Simulation summary

Within vdW-DF2, Fe substituting for Cu in Ag2CuSnSe4 [I-4] (1 in 4) is found to have a density of states within about 0.4 eV of the Fermi level of 0.498 states/eV per atom, a spin polarisation near the Fermi level of 1.18 %, a net spin moment of the cell of 3.863 μB and a largest spin moment on one atom of 3.105 μB.
Neutral antisite tellurium on the magnesium sublattice (Te_{Mg}) in MgGa2Te4 [R-3m, rhombohedral] (vs. pure elements, 28 atoms/cell) was studied in SCAN+rVV10 (remark: doubtful: it includes the strain energy of another functional's geometry), where its formation energy equals 3.1 eV.
CaLa2ZrO6(11-20) [R-3, rhombohedral] (11.9 Å slab) was studied in r²SCAN+D3(BJ)-ATM+SOC (remark: doubtful: it includes the strain energy of another functional's geometry), where its surface energy equals 1.2 J/m2.
A manganese dopant on a hafnium site (Mn_{Hf}) in HfTi4Al2C3 [R3m, rhombohedral] (substitution level 1/4) was studied in r2SCAN, where its substitution energy equals 1.4 eV.
Within r2SCAN, the (010) surface of Zr5C4N [Immm] (4.6 Å film) is found to have a density of states within about 0.2 eV of the Fermi level of 0.277 states/eV per atom.
Within HSE06, the neutral boron vacancy (V_{B}) in YbPt2B [P6222, hexagonal] (36-site supercell) is found to have a density of states within about 0.4 eV of the Fermi level of 0.652 states/eV per atom.
Ni5O8(100) [C2/m, monoclinic] (4.5 Å slab) was studied in PBEsol (remark: not the ground state), where its largest spin moment on one atom equals 1.199 μB.
The neutral indium vacancy (V_{In}) (site 4 of 4) in In4GaAs5 [Cm, monoclinic] (vs. pure elements, 30 atoms/cell) was studied in PBEsol+D3(BJ) (remark: doubtful: it includes the strain energy of another functional's geometry), where its formation energy equals 3.5 eV.
Within r²SCAN+SOC, CuZnBi(110) [F-43m, cubic] (4.4 Å slab) (remark: doubtful) is found to have a density of states within about 0.2 eV of the Fermi level of 0.180 states/eV per atom.
CsAcTe2(11-20) [R-3m, rhombohedral] (4.8 Å slab) was studied in HSE06, where its theoretical band gap equals 3.1 eV.
Within vdW-DF3-opt1, the neutral tin vacancy (V_{Sn}) (site 3 of 3) in Sn3Ge12Si [P3m1, trigonal] (48-site supercell) is found to have a theoretical gap between filled and empty levels of 0.000 eV.
Within HSE06, Y6BiSe5(010) [C2/m, monoclinic] (6.1 Å slab) is found to have a density of states within about 0.2 eV of the Fermi level of 0.571 states/eV per atom.
V4NiRh3 [Amm2, orthorhombic] was studied in r2SCAN, where its density equals 9.071 g/cm³, its mean distance to the nearest neighbour equals 2.469 Å, its mean distance from Rh to its 13 nearest neighbours equals 2.698 Å and its mean distance from Ni to its 13 nearest neighbours equals 2.688 Å.
Ta2NbSi2 [P4/mbm] was studied in MS-B86bl, where its formation energy equals -0.5 eV/atom.
Within r2SCAN, AgCu(001) [P4/nmm, tetragonal] (14.0 Å slab) is found to have a mean distance to the nearest neighbour of 2.620 Å, a distance between the film's outermost nuclei of 11.87 Å and a shortest distance between two atoms of 2.462 Å.
The neutral nitrogen vacancy (V_{N}) in BaCuN [P42/mmc, tetragonal] (24-site supercell) was studied in PBEsol, where its theoretical gap between filled and empty levels equals 0.000 eV.
The (001) surface of Lu5Ir2 [C2/c] (10.4 Å film) was studied in r²SCAN+SOC, where its density of states within about 0.2 eV of the Fermi level equals 0.846 states/eV per atom.
An antimony dopant on a silicon site (Sb_{Si}) (site 2 of 2) in MgHgSi2As4 [I-4, tetragonal] (substitution level 1/16) was studied in HSE06, where its theoretical widest gap near the Fermi level equals 1.179 eV and its theoretical gap between filled and empty levels equals 0.000 eV.
Within rMS-RPBEl, PtAg2Cu3(110) [Pmmm, orthorhombic] (8.8 Å slab) is found to have a theoretical band gap of 0.0 eV.
Within PBEsol, Nb2MoGa2(101) [P4/mbm, tetragonal] (9.3 Å slab) is found to have a theoretical band gap of 0.0 eV.
Within HSE06, neutral antisite gallium on the magnesium sublattice (Ga_{Mg}) in MgLaCuGa [F-43m, cubic] (vs. pure elements, 32 atoms/cell) (remark: doubtful: it includes the strain energy of another functional's geometry) is found to have a formation energy of 0.2 eV.
Neutral hydrogen in an interstitial position (H_{i}) in Ti7Co3 [P63mc, hexagonal] (40-site supercell) was studied in mBEEF, where its density of states within about 0.4 eV of the Fermi level equals 1.166 states/eV per atom.
Within PBEsol, Y4Zn3Sn [R-3m, rhombohedral] is found to have a bulk modulus of 68 GPa.
Within HSEsol, K2CuVS4 [Fddd] is found to have a theoretical smallest direct gap of 2.481 eV.
The neutral nickel vacancy (V_{Ni}) (8-fold site) in YNi4Ga6 [P-6m2, hexagonal] (vs. pure elements, 33 atoms/cell) was studied in PBEsol, where its formation energy equals 1.3 eV.
Within PBEsol, Ga substituting for Ge (site 3 of 7) in Ge7C [Pm] (1 in 28) is found to have a substitution energy of -0.1 eV.
The neutral aluminum vacancy (V_{Al}) in UPd2Al3 [P6/mmm, hexagonal] (vs. pure elements, 36 atoms/cell) was studied in SevenNet-0 (machine-learned potential) (remark: not the ground state), where its formation energy equals 1.5 eV.
A phosphorus dopant on a sulfur site (P_{S}) (site 5 of 5) in Cd3Zn2S5 [R3m, rhombohedral] (P doping level: 5%) was studied in HSE06, where its theoretical widest gap near the Fermi level equals 2.298 eV and its theoretical gap between filled and empty levels equals 0.000 eV.
A 2D sheet of HfTaS2Se2 [Cm, monoclinic] (2-layer-thick film) was studied in HSEsol, where its density of states within about 0.2 eV of the Fermi level equals 0.309 states/eV per atom.
Pb5SnS6(010) [C2/m, monoclinic] (18.7 Å slab) was studied in vdW-DF3-opt1 (remark: doubtful: it includes the strain energy of another functional's geometry), where its surface energy equals 0.6 J/m2.
The neutral tungsten vacancy (V_{W}) (site 1 of 3) in W3MoC2 [P2/m, monoclinic] (vs. pure elements, 36 atoms/cell) was studied in r2SCAN, where its formation energy equals 2.0 eV.
In experiments on HgTe (F-43m), the band gap is 0.0 eV (300 K). zinc-blende mercury telluride was studied in r²SCAN0, where its theoretical widest gap near the Fermi level equals 0.917 eV and its theoretical gap between filled and empty levels equals 0.917 eV.